Q: What does r2SCAN+rVV10, against HSE06's band edges give for interstitial iron (Fe_i) in MgHg2CdS4 (space group I-42m)?
A: The trap depth of the deepest defect level, relative to the nearest band edge is 0.82 eV.

Task: estimate the r2SCAN+rVV10, against HSE06's band edges result for interstitial nickel (Ni_i) in tellurium disulfide (space group R-3m).
Answer: trap depth of the deepest defect level, relative to the nearest band edge 0.35 eV

Task: estimate the r2SCAN, against HSE06's band edges result for tantalum on the bismuth site (Ta_Bi) in β-bismuth niobate.
Answer: trap depth of the deepest defect level, relative to the nearest band edge 0.72 eV

Q: What does r2SCAN+rVV10, against HSE06's band edges give for interstitial hydrogen (H_i) in Sb8Se3S9 (space group P-1)?
A: The trap depth of the deepest defect level, relative to the nearest band edge is 0.52 eV, the donor CTL below the CB minimum is 0.52 eV, the acceptor level above the VBM is 1.16 eV and the ΔE_form(H_i, q = +1) at the VBM is -0.03 eV.

Task: estimate the r2SCAN, against HSE06's band edges result for interstitial B in BaTi4O9 (space group Pmmn).
Answer: trap depth of the deepest defect level, relative to the nearest band edge 0.46 eV

Task: estimate the r2SCAN+rVV10, against HSE06's band edges result for interstitial silver (Ag_i) in BiIn3S4 (space group Cc).
Answer: trap depth of the deepest defect level, relative to the nearest band edge 0.47 eV

Task: estimate the r2SCAN+rVV10, against HSE06's band edges result for zirconium on the niobium site (Zr_Nb) in KAg2NbSe4 (space group Ama2).
Answer: trap depth of the deepest defect level, relative to the nearest band edge 0.30 eV and acceptor level above the VBM 0.30 eV

Q: What does r2SCAN, against HSE06's band edges give for lithium on the gallium site (Li_Ga) in GaAl3O6 (space group P-1)?
A: The trap depth of the deepest defect level, relative to the nearest band edge is 2.71 eV.

Task: estimate the r2SCAN+rVV10, against HSE06's band edges result for interstitial silicon (Si_i) in stannite-type Cu2CdGeTe4.
Answer: trap depth of the deepest defect level, relative to the nearest band edge 0.28 eV

Q: What does a hydrogen-like model (on r2SCAN+rVV10's band mass) give for interstitial H in Cd2Sn2Sb3As (space group C2) (remark: a hydrogen-like estimate)?
A: The trap depth of the deepest defect level, relative to the nearest band edge is 0.00 eV and the donor CTL below the CB minimum is 0.00 eV.

Q: What does r2SCAN, against HSE06's band edges give for antimony on the tellurium site (Sb_Te) in α-tellurium dioxide (space group P4_12_12)?
A: The trap depth of the deepest defect level, relative to the nearest band edge is 1.22 eV, the acceptor level above the VBM is 1.22 eV, the classical capture barrier is 1.13 eV and the acceptor PL peak energy is 2.03 eV.

Q: What does r2SCAN+rVV10, against HSE06's band edges give for interstitial Ga in MgCdZn2Se4 (space group I-42m)?
A: The trap depth of the deepest defect level, relative to the nearest band edge is 0.80 eV.

Q: What does r2SCAN+rVV10, against HSE06's band edges give for sodium on the cadmium site (Na_Cd) in Cd5SeS4 (space group R3m)?
A: The trap depth of the deepest defect level, relative to the nearest band edge is 0.45 eV and the acceptor transition level of the dopant relative to the valence-band maximum is 0.45 eV.

Q: What does r2SCAN+rVV10, against HSE06's band edges give for interstitial oxygen (O_i) in β-arsenic telluride (space group R-3m) (remark: relaxed again to a volume 9% larger than its try's)?
A: The trap depth of the deepest defect level, relative to the nearest band edge is 0.05 eV.

Q: What does r2SCAN+rVV10, against HSE06's band edges give for interstitial P in Bi4SiSe7 (space group P-3m1)?
A: The trap depth of the deepest defect level, relative to the nearest band edge is 0.12 eV.

Task: estimate the r2SCAN, against HSE06's band edges result for interstitial cobalt (Co_i) in zinc orthotitanate (space group Imma).
Answer: trap depth of the deepest defect level, relative to the nearest band edge 1.55 eV

Q: What does r2SCAN+rVV10, against HSE06's band edges give for interstitial H in K2Nb3Cl9 (space group C2/m)?
A: The trap depth of the deepest defect level, relative to the nearest band edge is 0.53 eV, the donor CTL below the CB minimum is 1.00 eV and the ΔE_form(H_i, q = +1) at the VBM is 0.07 eV.

Q: What does a hydrogen-like model (on r2SCAN+rVV10's band mass) give for interstitial hydrogen (H_i) in tetraindium tritelluride (space group Pnnm) (remark: a hydrogen-like estimate)?
A: The trap depth of the deepest defect level, relative to the nearest band edge is 0.00 eV and the donor CTL below the CB minimum is 0.00 eV.

Task: estimate the r2SCAN+rVV10, against HSE06's band edges result for sodium on the mercury site (Na_Hg) in cinnabar (mercury sulfide) (space group P3_221).
Answer: trap depth of the deepest defect level, relative to the nearest band edge 0.30 eV, donor CTL below the CB minimum 1.91 eV and acceptor transition level of the dopant relative to the valence-band maximum 0.30 eV

Q: What does r2SCAN+rVV10, against HSE06's band edges give for interstitial hydrogen (H_i) in Bi3SbTe6 (space group R-3m)?
A: The trap depth of the deepest defect level, relative to the nearest band edge is 0.09 eV, the donor CTL below the CB minimum is 0.09 eV, the acceptor level above the VBM is 0.63 eV and the ΔE_form(H_i, q = +1) at the VBM is 1.18 eV.

Task: estimate the r2SCAN, against HSE06's band edges result for interstitial copper (Cu_i) in orthorhombic zinc germanium nitride (space group Pna2_1).
Answer: trap depth of the deepest defect level, relative to the nearest band edge 0.34 eV

Q: What does r2SCAN, against HSE06's band edges give for interstitial aluminum (Al_i) in monoclinic copper germanium sulfide?
A: The trap depth of the deepest defect level, relative to the nearest band edge is 0.13 eV.

Q: What does r2SCAN, against HSE06's band edges give for interstitial zinc (Zn_i) in α-La2W2O9?
A: The trap depth of the deepest defect level, relative to the nearest band edge is 0.97 eV.

Task: estimate the r2SCAN+rVV10, against HSE06's band edges result for interstitial H in AgCuInGaTe4 (space group I-4).
Answer: trap depth of the deepest defect level, relative to the nearest band edge 0.52 eV, donor CTL below the CB minimum 0.52 eV, acceptor level above the VBM 0.58 eV and ΔE_form(H_i, q = +1) at the VBM 1.36 eV

Task: estimate the r2SCAN, against HSE06's band edges result for interstitial gallium (Ga_i) in Zn2SnSiP4 (space group I-4).
Answer: trap depth of the deepest defect level, relative to the nearest band edge 0.49 eV

Q: What does r2SCAN+rVV10, against HSE06's band edges give for interstitial hydrogen (H_i) in Si2Se (space group Cmcm)?
A: The trap depth of the deepest defect level, relative to the nearest band edge is 0.23 eV, the donor CTL below the CB minimum is 0.27 eV, the acceptor level above the VBM is 0.23 eV and the ΔE_form(H_i, q = +1) at the VBM is 1.41 eV.

Q: What does a hydrogen-like model (on r2SCAN+rVV10's band mass) give for interstitial zinc (Zn_i) in La3Cu3Bi4 (space group I-43d) (remark: a hydrogen-like estimate)?
A: The trap depth of the deepest defect level, relative to the nearest band edge is 0.02 eV.

Q: What does r2SCAN, against HSE06's band edges give for interstitial zinc (Zn_i) in calcium metagermanate perovskite (space group Pnma)?
A: The trap depth of the deepest defect level, relative to the nearest band edge is 0.19 eV.

Task: estimate the a hydrogen-like model (on r2SCAN+rVV10's band mass) result for lithium on the zinc site (Li_Zn) in CdZn4Te4Se (space group Imm2) (remark: a hydrogen-like estimate).
Answer: trap depth of the deepest defect level, relative to the nearest band edge 0.04 eV and acceptor level above the VBM 0.04 eV

Q: What does r2SCAN, against HSE06's band edges give for boron on the carbon site (B_C) in beta-copper(I) thiocyanate (space group P6_3mc)?
A: The trap depth of the deepest defect level, relative to the nearest band edge is 0.85 eV and the acceptor level above the VBM is 0.85 eV.

Task: estimate the r2SCAN, against HSE06's band edges result for interstitial magnesium (Mg_i) in ilmenite-type zinc metatitanate.
Answer: trap depth of the deepest defect level, relative to the nearest band edge 0.90 eV

Task: estimate the r2SCAN, against HSE06's band edges result for interstitial iron (Fe_i) in AgCuGa2O4 (space group P-6m2).
Answer: trap depth of the deepest defect level, relative to the nearest band edge 0.34 eV